DFT results

We ran mTASK on n-butane (C4H10) (under 4 GPa pressure) (remark: doubtful) and found that its hole effective mass (harmonic mean over directions) is 1.944 m_0. When C16H10HgN4S4 in C2 (-2.4% biaxial strain in the (001) plane, other dimensions held) is calculated with rVV10 (remark: doubtful), the hole effective mass (harmonic mean over directions) is 6.935 m_0. When K2SiAs2 in Ibam is calculated with r2SCAN, the hole effective mass (harmonic mean over directions) is 0.926 m_0, the Hill shear modulus is 12.12 GPa, the Young's modulus (Voigt–Reuss–Hill average) is 31.07 GPa, the Poisson's ratio from the Hill-averaged bulk and shear moduli is 0.282 and the longitudinal wave speed c_L in a polycrystal is 3.729 km s⁻¹. We ran PBEsol on BaAl2Fe2O7 in P63/m (under 4.5 GPa pressure) (remark: doubtful: the gap is so narrow that the bands may be inverted) and found that its hole effective mass (harmonic mean over directions) is 1.908 m_0. We ran r2SCAN on fcc argon in Fm-3m (remark: doubtful) and found that its hole effective mass (harmonic mean over directions) is 3.674 m_0. When RaSnH6 in R-3 is calculated with r2SCAN, the hole effective mass (harmonic mean over directions) is 1.318 m_0, the Hill shear modulus is 18.13 GPa, the Young's modulus (Voigt–Reuss–Hill average) is 44.83 GPa, the c11 is 57.65 GPa and the c12 is 9.86 GPa. We ran rev-vdW-DF2 on C16H4F10N4 in P-1 (remark: doubtful) and found that its hole effective mass (harmonic mean over directions) is 2.943 m_0. We ran LDA on CaGaAsO in P63mc (+2.25% shear deformation between [0001] and [1-100]) and found that its hole effective mass (harmonic mean over directions) is 0.194 m_0.